First-principles data

With DFT (r2SCAN), we obtain for Y2Cu2O5 (space group P4_2/m) a lowest zone-centre optic mode frequency (negative when imaginary) of 103.7 1/cm.
Calculations on BiTe (space group F-43m) with RPA@r2SCAN yield an energy difference ΔE vs. the rock salt (B1) structure of 366.6 meV/atom.
With DFT (PBEsol), we obtain for FrCsAu6Se4 (space group C2/m) ((010) biaxial strain, ε = +0.8%) a hole effective mass (harmonic mean over directions) of 0.428 m0, a ΔE vs. the undeformed cell of 0.211 meV/atom and an average in-plane stress (σ_xx + σ_yy)/2 (tensile > 0) of 0.167 GPa.
Calculations on PtCo8 (space group I4/mmm) with PET-OMat-S (machine-learned potential) yield an E_form of -0.01 eV per atom.
With r2SCAN+SOC, we obtain for CsNaMgCdBi2 (space group Pmm2) a DOS within ~0.2 eV of E_F of 0.021 states/eV per atom.
Calculations on MgZnPbTiO6 (space group R3) with DFT (r2SCAN) (remark: doubtful) yield a hole effective mass (harmonic mean over directions) of 1.898 m0.
Calculations on PtRu (space group R-3m) with OFR2 yield a V/N of 14.2 Å³/atom.
With DFT (r2SCAN), we obtain for Mg3Cu4Ga (space group I4/mmm) an E_form of -0.10 eV per atom.
With rSCAN, we obtain for Mo2Al3 (space group I4/mmm) (+2.4% biaxial strain in the (001) plane) a DOS within ~0.2 eV of E_F of 0.451 states/eV per atom.
With DFT (r2SCAN), we obtain for Ga2AlB2P5 (space group R3m) (constrained to the Ga2AlB2As5 lattice) an average nearest-neighbor distance ⟨d_NN⟩ of 2.214 Å and an average distance from the P site to the atoms in its nearest-neighbour shell of 2.310 Å.
With DFT (PBEsol), we obtain for SnSiFe6Ge4 (space group P6/mmm) a net spin moment of 0.61 μB per atom.
Calculations on RbK4AuAs2 (space group R-3m) with HLE16 yield an effective mass of electrons of 0.29 m0.